DFT results

r²SCAN+rVV10 predicts that acetone adsorbed on α-cristobalite SiO2(101) with 2.4 OSiMe3 and 2.4 OH per nm² (adsorbed without dissociation, 0.61/nm²) (remark: not checked against measurements; distant slab atoms move, so it may depend on the cell's size; one of several forms of this termination; at best metastable, as a reacted form is lower in r2SCAN+rVV10) has an adsorption energy (negative if bound) of -0.68 eV.
RPA+rSE@PBEsol//r²SCAN+rVV10 gives SiH$_{4}$/Si(100)-(2×1)-Cl (one Cl bonded to each dimer atom) (adsorbed without dissociation, 0.85/nm²) (remark: not checked against measurements) an adsorption energy (negative if bound) of -0.14 eV.